low-density a-InGaZnO4 (ρ = 4.75 g/cm³), O atom (bonded to 1 In and 2 Ga; 3.73 Å from the defect) at an O vacancy holding two H (charge 0; as two H on metals; the missing O was bonded to 2 In, 1 Ga and 1 Zn; nearest metals In at 2.0 Å, Ga at 2.3 Å, In at 2.5 Å, Zn at 2.5 Å and Zn at 3.4 Å) by r²SCAN (remark: not checked against measurements; a learned potential made the glass; with the core hole its sign may differ) → initial-state oxygen 1s core-electron binding energy minus its mean value in the film without defects -0.32 eV, initial-state ΔBE(O 1s) vs. the same atom without the defect 0.03 eV